Computed values

Crystal & Symmetry & Case & Functional & E_surf [J m⁻²] \\
\hline
K6O(SO4)2 & Fm-3m & (111) surface & r²SCAN & 0.21 \\
Ba2NiGe2 & No. 12 & (20-1) facet, treated as non-magnetic & r²SCAN & 0.25 \\